First-principles data

## NH-decorated O vacancy near the interface of amorphous SiO$_{2}$ on a β-Ga$_{2}$O$_{3}$($\bar{2}$01) substrate, 1.0 Å into β-Ga$_{2}$O$_{3}$ from interface 1
HSE results
remark: one site in one model; the passivant doesn't stay bonded at the defect; this method missed its lab check
isotropic hyperfine coupling constant A$_{iso}$ of the 14N nucleus with the most spin density, charge state +5: 42.1 MHz

## nitrogen dangling bond with three Ga neighbours plus an added Cl atom, near the interface of Si$_{3}$N$_{4}$ grown on the polar faces of Al$_{0.25}$Ga$_{0.75}$N, 1.0 Å inside Al$_{0.25}$Ga$_{0.75}$N from interface 2, Si$_{3}$N$_{4}$/Al$_{0.25}$Ga$_{0.75}$N on the (000$\bar{1}$) N face
HSE results
remark: one site in one model; the passivant doesn't stay bonded at the defect; the defect moves or rebonds away from this site; this method missed its lab check
isotropic hyperfine coupling constant A$_{iso}$ of the 14N nucleus with the most spin density, charge state -1: 51.2 MHz

## O-site N near the a-Al$_{2}$O$_{3}$/a-In$_{3}$GaZn$_{2}$O$_{8}$ interface, at a depth of 6.9 Å in amorphous In$_{3}$GaZn$_{2}$O$_{8}$ from interface 1, with 1 Ga, 1 In and 2 Zn nearest neighbors
HSE results
remark: one site in one model; this method missed its lab check
isotropic hyperfine coupling constant A$_{iso}$ of the 14N nucleus with the most spin density, charge state +2: 34.1 MHz

## near-interfacial N_i defect in a SiO$_{2}$/Si$_{3}$N$_{4}$ stack, depth of 1.2 Å in amorphous SiO$_{2}$ from interface 1, 1 N neighbor(s) in charge state +3, 3 Si neighbor(s) in charge state -3
HSE results
remark: one site in one model; the defect moves or rebonds away from this site; this method missed its lab check
isotropic hyperfine coupling constant A$_{iso}$ of the 14N nucleus with the most spin density, charge state 0: 35.8 MHz